Calculated properties

At the DFT-LDA level, SrPb2O2Cl2 (C2/m) shows an effective mass of electrons of 0.55 m₀. According to SOGGA, Ca4N2ClI (R-3m, rhombohedral) has an effective mass of electrons of 0.58 m₀. According to TM, LaInZnTeSe2 (Pm) has an effective mass of electrons of 0.30 m₀. At the r2SCAN meta-GGA level, Mg2Cd3S3Te2 (R3m) shows an effective mass of electrons of 0.19 m₀. At the r²SCAN+rVV10 level, a two-dimensional crystal of SnGeSb4Te8 (C2/m, monoclinic) (layer count 1) shows an effective mass of electrons of 0.10 m₀. According to r²SCAN+D3(BJ), Lu2O2Se (P63/mmc) has an effective mass of electrons of 0.43 m₀. According to DFT (PBEsol), Ga4AlP3As2 (F222) (remark: doubtful: it relaxed to a cell whose proportions differ from the given one's by over 8%) has an effective mass of electrons of 0.31 m₀. According to r2SCAN meta-GGA, In3AlGa3P2As5 (Cm) has an effective mass of electrons of 0.06 m₀. According to TASK, In2Po5 (C2/m, monoclinic) has an effective mass of electrons of 0.26 m₀. At the DFT (PBEsol) level, CuIrS2 (C2/m, monoclinic) (remark: doubtful: the gap is so narrow that the bands may be inverted) shows an effective mass of electrons of 0.50 m₀. At the DFT (PBEsol) level, Rb2NbO3F (I4mm) (remark: doubtful) shows an effective mass of electrons of 0.42 m₀. According to DFT (PBEsol), Cs2Rb2HgBi2 (R-3m, rhombohedral) has an effective mass of electrons of 0.23 m₀. At the GLLB-SC level, ScTlGeCl6 (P312, trigonal) (remark: doubtful) shows an effective mass of electrons of 4.07 m₀. At the r2SCAN meta-GGA level, TiP2O6F2 (P-3m1, trigonal) (remark: doubtful) shows an effective mass of electrons of 1.46 m₀. At the HSE06 hybrid DFT level, PbGeN6Br2 (Pm, monoclinic) (remark: doubtful: it relaxed to a cell whose proportions differ from the given one's by over 8%) shows an effective mass of electrons of 0.84 m₀. According to vdW-DF3-opt2, Na2HgF4 (C2/m, monoclinic) has an effective mass of electrons of 0.68 m₀. At the DFT (PBEsol) level, GaAl4P2As3 (R3m, rhombohedral) shows an effective mass of electrons of 0.33 m₀. At the HSEsol+SOC level, AuAsO4 (I-4, tetragonal) shows an effective mass of electrons of 1.97 m₀. At the DFT-LDA level, BaTiAsPO8 (P3, trigonal) (remark: doubtful) shows an effective mass of electrons of 3.52 m₀. At the r²SCAN+rVV10 level, Ca2PtO4 (Pbam, orthorhombic) shows an effective mass of electrons of 0.97 m₀. At the r2SCAN meta-GGA level, In3GaAl2As5P (Cm, monoclinic) shows an effective mass of electrons of 0.08 m₀. According to PBEsol+D3(BJ), MgAs2O6 (P-31m) has an effective mass of electrons of 0.37 m₀. According to r²SCAN+D3(BJ), Zr3S5Te (R3, rhombohedral) has an effective mass of electrons of 0.65 m₀. At the DFT (PBEsol) level, Sr2LaLuF10 (C2, monoclinic) shows an effective mass of electrons of 0.96 m₀.